Relaxed structures from a DFT study of these cases:
- (cyclopentadienyl)tris(dimethylamido)hafnium adsorbed on a full inhibitor layer of aniline (bound by aniline → C6H6N* + ½ H2; 2.7 per nm²) on bare W(110)
- the reaction HfCp(NMe2)3 → C11H22HfN3* + H* (by C-H scission; HfCp(NMe2)3 = (cyclopentadienyl)tris(dimethylamido)hafnium) at a full inhibitor layer of aniline (bound by aniline → C6H6N* + ½ H2; 2.7 per nm²) on bare W(110)
- the reaction [C6H5N]H* + HfCp(NMe2)3 → [C6H5N]Hf(C5H5)(NMe2)2* + HNMe2 (HfCp(NMe2)3 = (cyclopentadienyl)tris(dimethylamido)hafnium) at a full inhibitor layer of aniline (bound by aniline → C6H6N* + ½ H2; 2.7 per nm²) on bare W(110)
- the reaction HfCp(NMe2)3 → Hf(C5H5)(NMe2)2* + NMe2* (HfCp(NMe2)3 = (cyclopentadienyl)tris(dimethylamido)hafnium) at a full inhibitor layer of aniline (bound by aniline → C6H6N* + ½ H2; 2.7 per nm²) on bare W(110)
- (cyclopentadienyl)tris(dimethylamido)hafnium adsorbed on a full inhibitor layer of aniline (bound by aniline → C6H6N* + ½ H2; 2.7 per nm²), less one molecule per cell, on bare W(110)
- the reaction HfCp(NMe2)3 → C11H22HfN3* + H* (by C-H scission; HfCp(NMe2)3 = (cyclopentadienyl)tris(dimethylamido)hafnium) at a full inhibitor layer of aniline (bound by aniline → C6H6N* + ½ H2; 2.7 per nm²), less one molecule per cell, on bare W(110)

They can include metastable forms and reference structures, such as a clean host or a free molecule. Learned potentials proposed many of the starting structures, and made any amorphous part.

A slab (C33H40HfN6W84), relaxed in r2SCAN+rVV10 with the first 42 atoms held:
164
Lattice="12.9382 0 0 -5.9863 11.47 0 0 0 30" pbc="T T F"
W 3.862 0.273 6
W 11.586 0.819 6
W 6.373 1.365 6
W 1.159 1.912 6
W 8.883 2.458 6
W 3.669 3.004 6
W -1.545 3.55 6
W 6.179 4.096 6
W 0.965 4.643 6
W 8.69 5.189 6
W 3.476 5.735 6
W -1.738 6.281 6
W 5.986 6.827 6
W 0.772 7.374 6
W 8.497 7.92 6
W 3.283 8.466 6
W -1.931 9.012 6
W 5.793 9.558 6
W 0.579 10.104 6
W -4.635 10.651 6
W 3.09 11.197 6
W 0 0 8.235
W 7.724 0.546 8.235
W 2.51 1.092 8.235
W 10.235 1.639 8.235
W 5.021 2.185 8.235
W -0.193 2.731 8.235
W 7.531 3.277 8.235
W 2.317 3.823 8.235
W 10.042 4.37 8.235
W 4.828 4.916 8.235
W -0.386 5.462 8.235
W 7.338 6.008 8.235
W 2.124 6.554 8.235
W -3.09 7.101 8.235
W 4.635 7.647 8.235
W -0.579 8.193 8.235
W 7.145 8.739 8.235
W 1.931 9.285 8.235
W -3.283 9.832 8.235
W 4.441 10.378 8.235
W -0.772 10.924 8.235
W -1.548 3.554 10.437
W 0.768 7.403 10.429
W 3.285 8.457 10.448
W 0.592 10.114 10.434
W 3.097 11.175 10.448
W 3.882 0.299 10.463
W 11.585 0.84 10.453
W 6.358 1.353 10.481
W 1.157 1.916 10.525
W 8.88 2.451 10.473
W 3.658 3.006 10.525
W 6.189 4.062 10.45
W 0.97 4.645 10.492
W 8.704 5.199 10.46
W 3.466 5.74 10.491
W -1.753 6.284 10.466
W 5.991 6.82 10.462
W 8.491 7.918 10.485
W -1.941 9.014 10.465
W 5.801 9.557 10.514
W -4.633 10.653 10.496
W 10.255 1.701 12.568
W 7.545 3.297 12.58
W 4.887 4.808 12.638
W -0.382 5.503 12.553
W 7.314 6.028 12.641
W 2.079 6.558 12.646
W -0.607 8.192 12.589
W -3.291 9.777 12.609
W 4.39 10.418 12.601
W -0.726 10.913 12.647
W 7.801 0.569 12.72
W 2.597 1.053 12.679
W -0.186 2.767 12.676
W 10.026 4.387 12.662
W -3.036 7.099 12.724
W 4.623 7.647 12.713
W 7.078 8.741 12.7
W 1.919 9.273 12.693
W 12.763 0.019 12.818
W 2.261 3.896 12.859
W 5.09 2.117 12.97
N 2.657 5.563 14.409
N 0.963 3.101 14.468
N -2.941 5.671 14.468
C 0.092 9.52 14.525
C -3.865 11.007 14.538
C 4.037 5.961 14.577
C -5.223 10.365 14.571
C 0.94 1.7 14.701
C 6.135 0.541 14.759
C 2.198 0.985 14.778
C 4.982 4.881 14.786
C 6.397 5.218 14.762
C 5.826 7.643 14.831
H -0.524 8.658 14.826
C 1.522 9.389 14.83
C 2.257 10.633 14.796
C -0.615 10.779 14.773
C 7.595 0.47 14.883
H 9.094 5.446 14.873
C 6.851 6.582 14.852
C 4.416 7.328 14.884
H 7.764 9.326 14.911
C -0.31 1.066 15.008
N 5.434 1.769 14.986
C 6.559 11.124 15.043
H 7.056 4.443 15.148
H -0.638 6.959 15.085
H -3.112 10.426 15.078
H 0.528 3.657 15.201
H 3.284 10.611 15.166
H 11.781 1.681 15.291
H 4.664 3.995 15.302
H 2.1 5.574 15.262
H 8.096 1.254 15.432
H 2.977 1.374 15.421
C -1.969 5.332 15.447
H 7.744 6.783 15.438
H 3.724 7.989 15.39
H 6.081 8.556 15.355
H -1.512 10.775 15.375
H 1.849 8.585 15.483
H 5.708 10.627 15.492
C -0.812 6.078 15.681
H 9.886 3.588 16.039
H 2.74 3.674 16.066
C -2.186 4.202 16.25
H 7.814 3.075 16.369
C 0.076 5.726 16.7
H 0.937 6.359 16.892
C 3.115 3.402 17.041
Hf 5.06 1.787 17.115
H -0.266 9.546 17.184
C -1.306 3.854 17.262
H 8.946 2.237 17.444
C 7.999 2.803 17.411
H 4.722 4.9 17.431
H 0.816 10.92 17.444
H 1.866 1.636 17.532
C -0.162 4.618 17.501
H -2.595 9.748 17.517
C 2.658 2.313 17.816
C 4.153 4.044 17.762
C -0.091 10.435 17.805
N -1.235 11.338 17.765
N 6.915 2.014 17.93
H -1.507 2.976 17.866
H 8.165 3.733 17.978
C -2.411 10.607 18.183
H -3.304 11.228 18.168
H 0.527 4.352 18.292
H 0.088 10.085 18.834
C 3.411 2.28 19.013
C 4.329 3.351 18.981
H -2.29 10.196 19.198
C 7.179 1.628 19.301
H 8.083 1.003 19.367
H 6.347 1.054 19.713
H 5.063 3.582 19.738
H 3.322 1.546 19.799
H 7.345 2.504 19.949

A slab (C29H41HfN6W84), relaxed in r2SCAN+rVV10 with the first 42 atoms held:
161
Lattice="12.9382 0 0 -5.9863 11.47 0 0 0 27.5" pbc="T T F"
W 3.862 0.273 6
W 11.586 0.819 6
W 6.373 1.365 6
W 1.159 1.912 6
W 8.883 2.458 6
W 3.669 3.004 6
W -1.545 3.55 6
W 6.179 4.096 6
W 0.965 4.643 6
W 8.69 5.189 6
W 3.476 5.735 6
W -1.738 6.281 6
W 5.986 6.827 6
W 0.772 7.374 6
W 8.497 7.92 6
W 3.283 8.466 6
W -1.931 9.012 6
W 5.793 9.558 6
W 0.579 10.104 6
W -4.635 10.651 6
W 3.09 11.197 6
W 0 0 8.235
W 7.724 0.546 8.235
W 2.51 1.092 8.235
W 10.235 1.639 8.235
W 5.021 2.185 8.235
W -0.193 2.731 8.235
W 7.531 3.277 8.235
W 2.317 3.823 8.235
W 10.042 4.37 8.235
W 4.828 4.916 8.235
W -0.386 5.462 8.235
W 7.338 6.008 8.235
W 2.124 6.554 8.235
W -3.09 7.101 8.235
W 4.635 7.647 8.235
W -0.579 8.193 8.235
W 7.145 8.739 8.235
W 1.931 9.285 8.235
W -3.283 9.832 8.235
W 4.441 10.378 8.235
W -0.772 10.924 8.235
W 3.874 0.276 10.438
W 0.752 7.391 10.448
W 3.289 8.448 10.447
W 0.593 10.107 10.426
W 3.118 11.166 10.42
W 11.594 0.836 10.46
W 6.357 1.362 10.459
W 1.15 1.922 10.524
W 8.891 2.462 10.479
W 3.64 3.014 10.481
W -1.546 3.567 10.471
W 6.202 4.08 10.464
W 0.957 4.653 10.516
W 8.692 5.183 10.468
W 3.457 5.747 10.486
W -1.753 6.283 10.481
W 5.995 6.815 10.462
W 8.486 7.919 10.477
W -1.928 9.023 10.471
W 5.809 9.549 10.518
W -4.626 10.658 10.499
W 7.854 0.525 12.586
W 10.266 1.675 12.599
W 4.844 4.862 12.639
W -3.072 7.136 12.647
W -0.586 8.271 12.622
W -3.261 9.825 12.626
W 4.421 10.407 12.588
W 2.643 1.061 12.697
W 5.035 2.156 12.653
W -0.186 2.762 12.668
W 7.506 3.267 12.695
W 9.997 4.341 12.688
W -0.458 5.566 12.692
W 7.323 5.99 12.682
W 2.055 6.565 12.666
W 4.637 7.62 12.726
W 7.106 8.732 12.69
W 1.945 9.246 12.673
W -0.677 10.941 12.702
W 12.815 0.01 12.832
W 2.271 3.909 12.837
N 6.289 2.124 14.364
N 1.037 3.059 14.411
N 2.655 5.59 14.426
C 6.64 0.725 14.542
C -2.344 5.768 14.538
C 1.061 1.659 14.649
C 4.04 5.985 14.588
H -2.943 6.757 14.62
C -5.023 10.333 14.616
C -3.679 11.016 14.567
C 8.063 0.471 14.745
C 0.137 9.775 14.705
C 2.503 10.536 14.668
C 2.349 1.005 14.811
C 4.957 4.881 14.815
C 6.381 5.197 14.827
C 5.868 7.632 14.826
C 1.567 9.446 14.84
C -0.352 11.158 14.833
C 6.863 6.545 14.886
C 4.443 7.351 14.892
C -0.164 1.003 15.016
H 7.965 9.299 14.964
H 3.53 10.356 15.014
H 8.885 4.375 15.12
C 9.948 4.546 15.092
H -0.537 9.015 15.114
H -2.877 10.483 15.079
C 6.752 11.069 15.084
H 6.04 2.604 15.231
H 0.643 3.613 15.162
C -0.992 5.792 15.184
H 8.657 1.188 15.309
H 11.922 1.598 15.313
H 7.023 4.441 15.266
H 2.117 5.554 15.291
H -0.422 6.7 15.33
H 6.151 8.552 15.324
H 4.581 4.024 15.369
H 3.773 8.02 15.418
H 3.043 1.418 15.539
H 7.759 6.726 15.475
H 1.835 8.606 15.474
H 5.912 10.554 15.532
H -1.184 11.391 15.494
H -2.723 8.426 15.775
C 10.893 3.871 15.936
C -0.893 4.652 16.049
H 10.722 2.923 16.431
H -0.048 4.421 16.687
C -2.733 8.756 16.819
H -3.618 9.397 16.956
H -1.849 9.395 16.978
H 6.99 3.544 17.206
Hf -2.763 5.628 17.441
H 8.665 3.043 17.491
H 6.33 5.857 17.642
N -2.755 7.641 17.732
C 7.866 3.694 17.857
N 8.279 5.082 17.889
C 7.191 5.938 18.321
H 7.51 6.981 18.335
H -0.142 6.08 18.547
H 7.583 3.333 18.857
N -1.849 4.989 19.132
C -2.801 8.133 19.103
C -0.479 5.411 19.347
H 6.848 5.666 19.33
H -3.689 8.762 19.261
H -1.921 8.751 19.333
H 0.219 4.56 19.389
H -2.837 7.309 19.817
H 9.558 3.916 20.068
C 10.599 4.193 20.233
H -0.376 5.966 20.291
H 11.184 3.27 20.364
H -2.282 4.746 21.183

A slab (C29H41HfN6W84), relaxed in r2SCAN+rVV10 with the first 42 atoms held:
161
Lattice="12.9382 0 0 -5.9863 11.47 0 0 0 27.5" pbc="T T F"
W 3.862 0.273 6
W 11.586 0.819 6
W 6.373 1.365 6
W 1.159 1.912 6
W 8.883 2.458 6
W 3.669 3.004 6
W -1.545 3.55 6
W 6.179 4.096 6
W 0.965 4.643 6
W 8.69 5.189 6
W 3.476 5.735 6
W -1.738 6.281 6
W 5.986 6.827 6
W 0.772 7.374 6
W 8.497 7.92 6
W 3.283 8.466 6
W -1.931 9.012 6
W 5.793 9.558 6
W 0.579 10.104 6
W -4.635 10.651 6
W 3.09 11.197 6
W 0 0 8.235
W 7.724 0.546 8.235
W 2.51 1.092 8.235
W 10.235 1.639 8.235
W 5.021 2.185 8.235
W -0.193 2.731 8.235
W 7.531 3.277 8.235
W 2.317 3.823 8.235
W 10.042 4.37 8.235
W 4.828 4.916 8.235
W -0.386 5.462 8.235
W 7.338 6.008 8.235
W 2.124 6.554 8.235
W -3.09 7.101 8.235
W 4.635 7.647 8.235
W -0.579 8.193 8.235
W 7.145 8.739 8.235
W 1.931 9.285 8.235
W -3.283 9.832 8.235
W 4.441 10.378 8.235
W -0.772 10.924 8.235
W 3.872 0.277 10.443
W -1.555 3.556 10.45
W 0.758 7.402 10.442
W 0.591 10.104 10.432
W 3.115 11.165 10.421
W 11.59 0.838 10.462
W 6.355 1.363 10.465
W 1.152 1.922 10.532
W 8.882 2.452 10.477
W 3.64 3.014 10.484
W 6.205 4.081 10.474
W 0.961 4.648 10.498
W 8.688 5.174 10.464
W 3.462 5.742 10.489
W -1.748 6.295 10.465
W 5.999 6.813 10.47
W 8.494 7.914 10.485
W 3.29 8.445 10.45
W -1.924 9.033 10.477
W 5.809 9.55 10.516
W -4.629 10.661 10.501
W 7.849 0.519 12.596
W 10.252 1.697 12.603
W 10.011 4.363 12.607
W 4.853 4.859 12.64
W -0.441 5.529 12.579
W -3.095 7.131 12.622
W -0.617 8.24 12.645
W -3.276 9.823 12.632
W 4.413 10.413 12.582
W 2.636 1.063 12.705
W 5.034 2.153 12.659
W -0.198 2.79 12.696
W 7.521 3.26 12.722
W 7.364 5.998 12.726
W 2.059 6.558 12.668
W 4.635 7.615 12.726
W 7.104 8.733 12.701
W 1.932 9.235 12.671
W -0.683 10.93 12.707
W 12.799 0.027 12.824
W 2.271 3.911 12.867
N 6.273 2.114 14.378
N 2.646 5.574 14.436
N 1.008 3.099 14.453
C 6.616 0.713 14.555
C 4.028 5.972 14.598
C -5.087 10.366 14.606
C -3.735 11.03 14.583
C 1.017 1.696 14.677
C 0.103 9.763 14.716
C 2.472 10.517 14.687
C 8.034 0.45 14.758
C 2.298 1.02 14.82
C 4.957 4.879 14.822
C 1.533 9.431 14.842
C -0.379 11.148 14.84
C 6.377 5.206 14.851
C 6.837 6.561 14.914
C 4.419 7.342 14.896
C 5.836 7.638 14.852
H 7.892 9.328 14.95
C -0.218 1.045 15.017
H 3.498 10.334 15.032
H -0.572 9.002 15.125
H -2.955 10.481 15.118
C 6.686 11.108 15.068
H 6.045 2.599 15.247
H 0.615 3.646 15.218
H 8.636 1.173 15.301
H 11.869 1.643 15.32
H 7.05 4.459 15.26
H 2.1 5.558 15.297
H 4.582 4.017 15.368
H -0.952 6.445 15.442
H 3.732 8.01 15.401
H 6.106 8.561 15.352
H 2.999 1.431 15.543
H 7.75 6.751 15.469
H 1.798 8.577 15.457
H 5.843 10.597 15.514
H -1.225 11.385 15.479
H -1.955 3.986 15.608
H -2.893 7.534 16.048
C -0.699 5.717 16.204
C -1.23 4.409 16.293
H 8.243 3.288 16.619
H -2.288 9.076 16.68
C -2.97 8.235 16.887
H -3.993 8.646 16.878
H 9.778 2.739 17.299
C 0.207 5.894 17.282
C -0.645 3.773 17.417
C 8.852 3.262 17.537
H 0.758 6.799 17.501
H 7.152 5.278 17.583
H -0.845 2.77 17.764
N 9.106 4.59 18.05
C 0.243 4.692 18.028
N -2.673 7.606 18.155
H 8.303 2.65 18.269
Hf -2.107 5.648 18.323
C 7.849 5.221 18.432
H 8.018 6.236 18.796
H 0.831 4.508 18.914
H -2.164 9.423 19.117
H 7.348 4.651 19.23
C -2.834 8.557 19.235
H -3.862 8.953 19.266
H -0.136 6.732 20.233
H -2.625 8.088 20.197
N -1.846 5.507 20.335
H 9.471 4.27 20.807
C -0.701 6.137 20.957
C 10.329 4.736 21.292
H -0.011 5.4 21.398
H -2.002 3.94 21.751
H -1.007 6.819 21.764
H 9.96 5.37 22.111

A slab (C29H41HfN6W84), relaxed in r2SCAN+rVV10 with the first 42 atoms held:
161
Lattice="12.9382 0 0 -5.9863 11.47 0 0 0 27.5" pbc="T T F"
W 3.862 0.273 6
W 11.586 0.819 6
W 6.373 1.365 6
W 1.159 1.912 6
W 8.883 2.458 6
W 3.669 3.004 6
W -1.545 3.55 6
W 6.179 4.096 6
W 0.965 4.643 6
W 8.69 5.189 6
W 3.476 5.735 6
W -1.738 6.281 6
W 5.986 6.827 6
W 0.772 7.374 6
W 8.497 7.92 6
W 3.283 8.466 6
W -1.931 9.012 6
W 5.793 9.558 6
W 0.579 10.104 6
W -4.635 10.651 6
W 3.09 11.197 6
W 0 0 8.235
W 7.724 0.546 8.235
W 2.51 1.092 8.235
W 10.235 1.639 8.235
W 5.021 2.185 8.235
W -0.193 2.731 8.235
W 7.531 3.277 8.235
W 2.317 3.823 8.235
W 10.042 4.37 8.235
W 4.828 4.916 8.235
W -0.386 5.462 8.235
W 7.338 6.008 8.235
W 2.124 6.554 8.235
W -3.09 7.101 8.235
W 4.635 7.647 8.235
W -0.579 8.193 8.235
W 7.145 8.739 8.235
W 1.931 9.285 8.235
W -3.283 9.832 8.235
W 4.441 10.378 8.235
W -0.772 10.924 8.235
W 3.872 0.274 10.439
W 0.751 7.386 10.445
W 3.287 8.447 10.44
W 0.59 10.106 10.423
W 3.119 11.164 10.413
W 11.598 0.839 10.468
W 6.358 1.37 10.456
W 1.152 1.917 10.531
W 8.892 2.465 10.479
W 3.646 3.008 10.484
W -1.545 3.575 10.473
W 6.197 4.087 10.454
W 0.969 4.642 10.496
W 8.695 5.188 10.495
W 3.457 5.742 10.484
W -1.76 6.282 10.473
W 5.991 6.817 10.467
W 8.48 7.923 10.474
W -1.931 9.019 10.471
W 5.806 9.553 10.514
W -4.629 10.656 10.499
W 7.854 0.528 12.558
W 10.279 1.678 12.596
W 4.849 4.855 12.635
W -0.463 5.564 12.65
W -0.577 8.28 12.611
W -3.268 9.815 12.623
W 4.409 10.406 12.588
W 2.651 1.05 12.717
W 5.054 2.153 12.651
W -0.2 2.781 12.677
W 7.547 3.26 12.733
W 7.3 6.042 12.697
W 2.057 6.552 12.653
W -3.069 7.14 12.678
W 4.613 7.621 12.715
W 7.092 8.742 12.688
W 1.937 9.238 12.664
W -0.675 10.944 12.696
W 12.828 0.028 12.843
W 2.27 3.882 12.833
W 9.972 4.339 12.776
H 8.795 3.693 14.065
N 6.3 2.151 14.366
N 1.047 2.993 14.414
N 2.585 5.55 14.42
C -2.231 5.577 14.409
C 6.67 0.761 14.549
C 1.077 1.579 14.622
C 3.96 5.957 14.592
C -5.024 10.283 14.618
C 2.535 10.558 14.611
C -3.661 10.941 14.595
C 8.093 0.492 14.705
C 0.169 9.826 14.699
C 2.37 0.933 14.831
C 4.886 4.864 14.807
C 6.301 5.198 14.798
C 1.593 9.478 14.819
C -0.316 11.199 14.828
C 6.762 6.559 14.892
C 4.343 7.324 14.896
C 5.751 7.629 14.854
H 7.94 9.239 14.947
C -0.149 0.948 15.047
C -0.862 5.524 14.981
C -2.796 6.82 15.013
H 3.568 10.385 14.956
H 9.09 7.06 15.067
H -0.495 9.073 15.102
H -2.885 10.391 15.137
C 6.761 11.021 15.106
H 8.729 1.199 15.217
H 6.038 2.629 15.229
H 6.984 4.467 15.215
H -0.374 4.581 15.158
H 0.872 3.507 15.274
H 2.027 5.566 15.272
H 6.026 8.554 15.346
H 11.959 1.561 15.381
H 4.521 3.999 15.355
H 3.643 7.998 15.37
H 1.851 8.654 15.478
H 5.917 10.507 15.545
H -1.163 11.43 15.468
H 3.033 1.347 15.588
H 7.573 6.702 15.6
C -0.628 6.704 15.779
C -1.778 7.477 15.784
H 7.868 2.745 16.256
H 9.629 2.774 16.258
H 0.282 6.943 16.315
H -1.919 8.401 16.327
C 8.743 2.979 16.874
H 0.762 4.831 17.041
Hf -2.486 5.41 17.006
N 8.74 4.35 17.323
H 8.528 7.646 17.432
H 0.702 3.121 17.534
H 6.641 4.512 17.549
H 8.747 2.27 17.718
C 0.373 4.142 17.792
N -1.065 4.231 17.902
C 7.573 4.636 18.124
H -3.287 8.824 18.139
C -3.765 7.84 18.297
H 7.603 5.657 18.502
N -2.799 6.781 18.481
H 11.681 2.292 18.743
H 0.864 4.396 18.744
C -1.513 3.339 18.965
H 7.511 3.957 18.99
H 10.346 3.407 19.103
H 8.515 7.941 19.172
H -1.362 7.979 19.476
C -1.94 7.049 19.613
H -1.234 6.231 19.758
H -1.034 3.594 19.922
H -2.524 7.169 20.538

A slab (C29H41HfN6W84), relaxed in r2SCAN+rVV10 with the first 42 atoms held:
161
Lattice="12.9382 0 0 -5.9863 11.47 0 0 0 27.5" pbc="T T F"
W 3.862 0.273 6
W 11.586 0.819 6
W 6.373 1.365 6
W 1.159 1.912 6
W 8.883 2.458 6
W 3.669 3.004 6
W -1.545 3.55 6
W 6.179 4.096 6
W 0.965 4.643 6
W 8.69 5.189 6
W 3.476 5.735 6
W -1.738 6.281 6
W 5.986 6.827 6
W 0.772 7.374 6
W 8.497 7.92 6
W 3.283 8.466 6
W -1.931 9.012 6
W 5.793 9.558 6
W 0.579 10.104 6
W -4.635 10.651 6
W 3.09 11.197 6
W 0 0 8.235
W 7.724 0.546 8.235
W 2.51 1.092 8.235
W 10.235 1.639 8.235
W 5.021 2.185 8.235
W -0.193 2.731 8.235
W 7.531 3.277 8.235
W 2.317 3.823 8.235
W 10.042 4.37 8.235
W 4.828 4.916 8.235
W -0.386 5.462 8.235
W 7.338 6.008 8.235
W 2.124 6.554 8.235
W -3.09 7.101 8.235
W 4.635 7.647 8.235
W -0.579 8.193 8.235
W 7.145 8.739 8.235
W 1.931 9.285 8.235
W -3.283 9.832 8.235
W 4.441 10.378 8.235
W -0.772 10.924 8.235
W 3.876 0.27 10.445
W 3.286 8.453 10.439
W 3.118 11.164 10.409
W 11.595 0.837 10.465
W 6.353 1.364 10.457
W 1.153 1.918 10.533
W 8.887 2.455 10.462
W 3.65 3.006 10.491
W -1.542 3.576 10.471
W 6.201 4.09 10.451
W 0.973 4.641 10.491
W 8.697 5.197 10.478
W 3.461 5.74 10.482
W -1.753 6.295 10.457
W 5.996 6.82 10.467
W 0.754 7.385 10.457
W 8.481 7.925 10.47
W -1.931 9.021 10.484
W 5.809 9.553 10.512
W 0.575 10.092 10.45
W -4.629 10.658 10.504
W 7.836 0.518 12.536
W 10.267 1.668 12.611
W 4.857 4.865 12.632
W 2.093 6.567 12.617
W -3.271 9.839 12.608
W 4.404 10.418 12.586
W 2.655 1.057 12.722
W 5.055 2.152 12.655
W -0.185 2.772 12.678
W 7.52 3.289 12.697
W 9.988 4.29 12.701
W -0.453 5.539 12.661
W 7.312 6.033 12.71
W -3.098 7.117 12.692
W 4.613 7.625 12.714
W 7.09 8.75 12.681
W 1.934 9.247 12.675
W -0.677 10.94 12.746
W 12.817 0.028 12.849
W 2.273 3.898 12.842
W -0.599 8.263 12.765
H 9.122 3.091 13.81
N 6.37 2.24 14.348
N 1.023 3.026 14.425
C -2.222 5.448 14.351
N 2.59 5.559 14.405
C 2.59 10.629 14.548
C 6.757 0.867 14.553
C 1.054 1.614 14.626
C 3.963 5.971 14.582
C -5.032 10.319 14.614
C -3.67 10.984 14.597
C 8.182 0.579 14.664
C 2.347 0.975 14.834
C 4.901 4.887 14.811
C 6.313 5.242 14.831
C -0.771 5.6 14.769
C -2.884 6.749 14.764
C -0.514 7.048 14.814
C -1.818 7.751 14.803
C 6.746 6.608 14.895
C 4.328 7.342 14.89
C 5.73 7.667 14.85
H 7.934 9.266 14.922
C 1.639 9.575 14.852
C 0.225 9.965 14.899
H 3.637 10.445 14.861
C -0.226 11.334 14.896
C -0.169 0.976 15.045
C 6.752 11.047 15.113
H 8.845 1.268 15.179
H 6.087 2.719 15.203
H -2.897 10.46 15.166
H 0.744 3.532 15.262
H 7.003 4.525 15.259
H -0.2 4.868 15.319
H 2.041 5.553 15.264
H 9.13 6.816 15.328
H 0.357 7.44 15.324
H 5.995 8.597 15.338
H -1.982 8.674 15.335
H 11.935 1.582 15.378
H 4.536 4.022 15.359
H 3.616 8.006 15.36
H 4.902 0.148 15.501
H 1.941 8.777 15.526
H -0.385 9.315 15.501
H 3.003 1.391 15.595
H 7.574 6.796 15.573
H 5.913 10.531 15.56
H 9.914 2.994 16.183
H 8.158 3.061 16.258
C 9.071 3.226 16.847
Hf -2.154 5.646 16.787
H -3.78 8.351 16.819
H 0.815 6.011 17.178
H 1.409 4.337 17.323
N 9.164 4.585 17.334
H -2.572 9.392 17.592
H 9.071 2.495 17.67
H 7.096 4.849 17.677
C -3.166 8.471 17.714
N -0.658 4.62 17.765
C 0.713 5.082 17.751
N -2.33 7.314 17.956
H -0.172 2.604 18.204
C 8.059 4.93 18.202
H 11.116 3.103 18.627
C -0.785 3.435 18.588
H 8.167 5.953 18.562
H -3.852 8.647 18.557
H 1.077 5.297 18.768
H 8.014 4.261 19.074
H -0.936 8.382 19.143
C -1.591 7.499 19.194
H -0.975 6.626 19.411
H -0.454 3.626 19.621
H -2.273 7.653 20.043
